intermetallic Pu2TaRh9 (P-3m1) / PET-OMat-S (machine-learned potential) / transverse speed of sound in a polycrystal: 2.490 km/s / elastic Debye temperature: 331.9 K
Ta4WC2N3 (P3m1), neutral vacant W site (Va_W), 40-atom cell / HSE06 hybrid DFT / density of states within about 0.4 eV of the Fermi level: 0.314 states/eV per atom
RbKHgTe (F-43m), Sr substituting for K, 1 in 8 / DFT-LDA (remark: doubtful) / net spin moment of the cell: 0.000 μB / largest spin moment on one atom: 0.000 μB
molybdenum manganese iridium silicide MoMnIrSi (F-43m), (110) surface plane, 4.2 Å film / TM (remark: doubtful) / net magnetic moment: 0.6 μB per atom
iron aluminum silicide FeAlSi (I4mm), neutral Fe antisite on the Si site (Fe_Si), 27-atom cell, from the pure elements / DFT (PBEsol) / formation energy: 0.1 eV
Hf3Zn3N (Fd-3m), Se substituting for N, 1 in 4 / r2SCAN meta-GGA (remark: doubtful) / substitution energy: 3.5 eV
yttrium scandium chromium oxide YScCr2O8 (I-4m2), (100) surface plane, 10.4 Å film / HSE06 hybrid DFT (remark: doubtful: the run may have ended in a false, metastable or unconverged electronic or spin state) / work function: 6.2 eV
La2Fe3 (P-3m1), (10-10) surface, 10.5 Å film / HSE06 hybrid DFT / calculated band gap: 0.0 eV
HoH2O2Cl(010) surface (P2_1/m), 3.6 Å film / HLE17 / electron affinity: 7.3 eV
copper chromium sulfide Cu2CrS4, neutral vacant Cu site (Va_Cu) in a sheet, 28-atom cell / vdW-DF2 / electron affinity: 5.7 eV
calcium magnesium oxide Ca6Mg2O (Fm-3m), N at the O position (N_O), 1 in 4 / r2SCAN meta-GGA / substitution energy: 3.0 eV
Cd2STe (P3m1), As at the S position (As_S) (site 2 of 3), 1 in 9 / r²SCAN+D4 (remark: doubtful: it includes the strain energy of another functional's geometry) / substitution energy: 2.0 eV
AgCu2SbTe4 (I-42m), neutral Ag vacancy, 40-atom cell, from the pure elements / DFT-LDA (remark: doubtful: it includes the strain energy of another functional's geometry) / formation energy: 0.6 eV
cadmium sulfide CdS (R3m), (11-20) surface plane, 8.2 Å film / DFT-LDA / electron affinity: 4.6 eV [measured: CdS (P63mc): electron affinity = 4.5 eV (n-type)]
intermetallic CrPt5(101) surface (P4/mmm), 10.6 Å film / MGGAC / net magnetic moment: 0.5 μB per atom
intermetallic Y3IrAg2(10-10) surface (P-3m1), 8.6 Å film / vdW-DF-C09 / density of states within about 0.2 eV of the Fermi level: 0.716 states/eV per atom
zirconium palladium arsenide ZrPdAs (P6_3/mmc), neutral vacant Zr site (Va_Zr) (site 1 of 2), 36-atom cell, from the pure elements / r2SCAN meta-GGA / formation energy: 2.4 eV
Sn2Ge5C (Pm) / r2SCAN meta-GGA / formation energy: 0.4 eV per atom
zirconium mercury sulfide ZrHgS2 (C2/c), (100) surface plane, 12.4 Å film / r2SCAN meta-GGA (remark: doubtful) / ionization potential: 5.2 eV
titanium vanadium tin sulfide TiVSn2S8 (P2/m), two-dimensional structure, 1 layer / r2SCAN meta-GGA / calculated band gap: 0.0 eV
lanthanum nickel ruthenium oxide La2NiRuO6 (P2_1/c), (010) surface plane, 11.3 Å film / HISS / net magnetic moment: 0.4 μB per atom
ErH3O3 (P6_3/m) / HISS (remark: not the ground state) / net magnetic moment: 0.4 μB per atom
Lu2Si2O7 (C2/m), Rh at the Si position (Rh_Si), 1 in 6 / r2SCAN meta-GGA / net spin moment of the cell: 1 μB / largest spin moment on one atom: 0.502 μB
strontium copper indium sulfide SrCuInS3 (Cmcm), N at the S position (N_S) (6-fold site), 1 in 18 / r2SCAN meta-GGA / net spin moment of the cell: 0.990 μB / largest spin moment on one atom: 0.139 μB